compound & case & method & remark & quadrupole interaction constant eQV_zz/h for zirconium-91 [MHz] \\
\hline
baddeleyite (zirconia) & Zr self-interstitial, charge +1, spin 1/2, about C1 symmetry, nucleus: Zr with 7 O at 2.13 to 2.44 Å and 2 Zr at 2.57 to 2.76 Å, part of the defect and with the most spin & PBEsol on HSE06 geometries & not checked against measurements & -52.4 \\